Simulation summary

compound; case; theory; remark; result
(2×1)-reconstructed Si(100) surface with each dimer capped by one OH and one H and all OH on the same side of the row; "band of the antisymmetric deformation of CH3 bonded to N (mixed with the antisymmetric deformation of CH3 bonded to C; the lower in wavenumber of 2 such; 3 modes per cell) at the reacting site after the step O-H* + Hf(NEtMe)4 → O-Hf(NEtMe)3* + HNEtMe, cell area 1.2 nm²"; DFT (PBEsol); "not checked against measurements; the product may have lower forms; rough, from few k-points"; absolute IR intensity A per cell (E ∥ surface, both directions summed) 25 km/mol
amorphous SiO2 with a surface OH density of 4.1 nm⁻²; "band of the antisymmetric C-H stretch of CH3 bonded to N (the highest in wavenumber of 3 such; one mode per cell) at the reacting site after the step O-H* + O-Hf(C5H5)(NMe2)2* → (O)2Hf(C5H5)(NMe2)* + HNMe2 (earlier: HfCp(NMe2)3 binds at O-H and loses NMe2 as HNMe2), cell area 1.5 nm²"; DFT (PBEsol); "not checked against measurements; one small patch, and a learned potential made the glass; the product may have lower forms; rough, from few k-points"; absolute IR intensity A per cell (E ∥ surface, both directions summed) 3.2 km/mol
β-Si3N4(0001) with 6.0 NH2 and 6.0 NH per nm²; "band of the antisymmetric N-C stretch of CH3 bonded to N (mixed with the skeletal bend at Si bonded to two C and two N; rock of CH3 bonded to N; one mode per cell) at the reacting site after the step N-H* + SiMe3(NMe2) → N-SiMe2(NMe2)* + CH4, 1.5 nm² cell"; r2SCAN+rVV10; "not checked against measurements; the product may have lower forms"; integrated IR absorption intensity per cell, polarised along the surface normal 4.0 km/mol
hydroxylated α-Al2O3(0001) slab bearing 15.3 bridging OH per square nanometer of surface; band of the O-H stretch of weakly hydrogen-bonded OH bonded to two Al (2 modes per cell) at the reacting site after the step O-H* + O-MoF5* → (O)2MoF4* + HF (earlier: MoF6 binds at O-H and loses F as HF), cell area 1.4 nm²; r2SCAN+rVV10; "not checked against measurements; the product may have lower forms"; integrated IR absorption intensity per cell, polarised along the surface normal 39 km/mol
amorphous HfO2 with a surface OH density of 6.7 nm⁻²; "band of the O-H stretch of OH bonded to two Hf (the highest in wavenumber of 3 such; one mode per cell), cell area 1.2 nm²"; DFT (PBEsol); "not checked against measurements; one small patch, and a learned potential made the glass"; integrated IR absorption intensity per cell, polarised along the surface normal 44 km/mol
Ge(100)-(2×1), with one OH and one H on each dimer, and every OH on the same side of the row; "band of the twist of CH2 bonded to C and N (mixed with the wag of CH2 bonded to C and N; the higher in wavenumber of 2 such; one mode per cell) at the reacting site after the step O-H* + Hf(NEtMe)4 → O-Hf(NEtMe)3* + HNEtMe, 1.3 nm² cell"; r2SCAN+rVV10; "not checked against measurements; this method's intensities are noisy on Si and Ge, and weak ones by twofold or more; the product may have lower forms"; integrated IR absorption intensity per cell, polarised along the surface normal 8.5 km/mol
bare AlN(10-10); "band of the antisymmetric Si-C stretch of CH3 bonded to Si (mixed with the rock of CH3 bonded to Si; one mode per cell) at the reacting site after the step SiMe3(NMe2) → SiMe3* + NMe2*, 0.9 nm² cell"; DFT (PBEsol); "not checked against measurements; the product may have lower forms; rough, from few k-points"; absolute IR intensity A per cell (E ∥ surface, both directions summed) 37 km/mol